DFT results

GaZrF5 in P21/c was studied in DFT-r2SCAN, where its pressure derivative of the band gap equals -129 meV/GPa, its computed change in band gap per unit volumetric strain equals 4.09 eV, its computed derivative of the smallest direct gap with respect to ln V equals 3.82 eV and its K equals 31.8 GPa. Rb2(N3)I in P4/mbm was studied in r²SCAN+rVV10, where its pressure derivative of the band gap equals 140 meV/GPa, its computed change in band gap per unit volumetric strain equals -2.74 eV, its computed derivative of the smallest direct gap with respect to ln V equals -2.74 eV and its K equals 19.5 GPa. MgS2O6F2 in P-3 was studied in r²SCAN+rVV10, where its pressure derivative of the band gap equals 83.8 meV/GPa, its computed change in band gap per unit volumetric strain equals -1.87 eV, its computed derivative of the smallest direct gap with respect to ln V equals -3.48 eV and its K equals 22.3 GPa. laurionite-type Pb(OH)Br was studied in DFT-r2SCAN, where its pressure derivative of the band gap equals -14.7 meV/GPa, its computed change in band gap per unit volumetric strain equals 0.44 eV, its computed derivative of the smallest direct gap with respect to ln V equals 0.05 eV and its K equals 30.1 GPa.